Calculated properties

AgCuCdSnSe2S2 (C2), superlattice, 1/1 stacking by DFT-HSE06 => threshold energy for strong absorption (10 per micrometer) 1.847 eV, reflectance at 589 nm 31.41 %, RI at 589 nm 3.214, extinction coefficient κ (λ = 589 nm) 0.993, RI at 193 nm 2.597, extinction coefficient κ (λ = 193 nm) 1.602
SrCaTi2O6 (P4/mmm), 1 + 1 superlattice by vdW-DF-cx => threshold energy for strong absorption (10 per micrometer) 2.626 eV, reflectance at 589 nm 23.47 %, RI at 589 nm 2.879, extinction coefficient κ (λ = 589 nm) 0.006, RI at 193 nm 2.111, extinction coefficient κ (λ = 193 nm) 0.961
Cu2GeTeSe2 (Cmc21) by DFT-r2SCAN => threshold energy for strong absorption (10 per micrometer) 1.083 eV, reflectance at 589 nm 35.90 %, RI at 589 nm 3.236, extinction coefficient κ (λ = 589 nm) 1.500, RI at 193 nm 2.080, extinction coefficient κ (λ = 193 nm) 1.757
Ca2ZnCdP2 (P2/m), 2 + 2 superlattice by HSE12 => threshold energy for strong absorption (10 per micrometer) 2.545 eV, reflectance at 589 nm 33.12 %, RI at 589 nm 3.708, extinction coefficient κ (λ = 589 nm) 0.104, RI at 193 nm 1.129, extinction coefficient κ (λ = 193 nm) 1.955